Simulation summary

InSe, two-dimensional crystal | DFT-PBE | VBM depth below vacuum 5.95 eV
MoWTe4, two-dimensional crystal, isotropic in-plane strain of -2.4% | HSE06@PBE | VBM depth below vacuum 4.81 eV
BiKCl4, two-dimensional crystal | HSE06@PBE | VBM depth below vacuum 8.05 eV
SiP, two-dimensional crystal | PBE0@PBE | VBM depth below vacuum 6.42 eV
GeSnS2Se2, two-dimensional crystal, isotropic in-plane strain of -2.4% | hybrid DFT (HSE06) | VBM depth below vacuum 6.02 eV
GaInS2, two-dimensional crystal, cell parameters taken from InGaSe2 | HSE06@PBE (remark: doubtful) | VBM depth below vacuum 6.56 eV
GaAl2InSe6, two-dimensional crystal, isotropic in-plane strain of +1.2% | DFT-PBE (remark: doubtful) | VBM depth below vacuum 5.88 eV
PtSe2, sheet | DFT-PBE | VBM depth below vacuum 5.68 eV
SnSSe, sheet | PBE+rVV10L | VBM depth below vacuum 6.21 eV
BiSrO2F, two-dimensional crystal | HSE06@PBE | VBM depth below vacuum 5.33 eV
O3I, sheet | DFT-PBEsol | VBM depth below vacuum 8.08 eV
ZrPbBr6, two-dimensional crystal, isotropic in-plane strain of +1.5% | DFT (r2SCAN) | VBM depth below vacuum 7.38 eV
Pb2SSe, two-dimensional crystal, isotropic in-plane strain of +1.5% | WC (remark: doubtful) | VBM depth below vacuum 4.58 eV
BiSb3Te6, two-dimensional crystal | DFT-PBE | VBM depth below vacuum 5.11 eV
HgSnSeTe, two-dimensional crystal | DFT-PBEsol (remark: doubtful) | VBM depth below vacuum 4.66 eV
ScBCO, two-dimensional crystal, cell parameters taken from InBCO | DFT-PBE (remark: doubtful) | VBM depth below vacuum 4.79 eV